First-principles data

| Formula | Case | Method | Remark | Result |
|---|---|---|---|---|
| non-crystalline In–Ga–Zn oxide with [In]:[Ga]:[Zn] = 5:1:6 | In atom (bonded to 7 O; 3.95 Å from the defect) at an O vacancy with one H 2.5 Å away (charge -1; as H on metal; the missing O was bonded to 3 In; the metals nearest to the vacant site are In at 1.9 Å, In at 2.2 Å, In at 2.4 Å, In at 2.5 Å and Ga at 3.6 Å) | LAK on r2SCAN geometries | such values missed their lab check, which had only other elements; a learned potential made the glass; it may ionize in a larger cell; metals trap two of the electrons, and in HSE06 such forms are almost never as stable as charge +1; includes a lasting rearrangement of the glass | ¹¹⁵In nuclear quadrupole coupling constant (C_Q) -172 MHz |
| amorphous In-Ga-O with In:Ga = 2:1 | In atom (bonded to 6 O; 3.05 Å from the defect) at interstitial H (charge +1; as a hydroxyl; nearest metals Ga at 2.4 Å, In at 2.6 Å, Ga at 2.8 Å, Ga at 2.9 Å and In at 3.0 Å) | r²SCAN | such values missed their lab check, which had only other elements; a learned potential made the glass | ¹¹⁵In nuclear quadrupole coupling constant (C_Q) 225 MHz; electric-field-gradient (EFG) asymmetry η 0.03 |